1. regular silicon-oxygen bond near the interface of amorphous SiO2 on amorphous InGaZnO4, 0.1 Å into the amorphous InGaZnO4 from interface 2, total charge 0, reaction: Si-O + HF → Si-F + H-O: RPBE (remark: one path at one site in one model; may include a change elsewhere in the stack; not checked against measurements) energy of the initial state relative to the neutral site alone and HF in the gas 0.74 eV, energy of the transition state relative to the neutral site alone and HF in the gas 1.98 eV, energy of the final state relative to the neutral site alone and HF in the gas 0.95 eV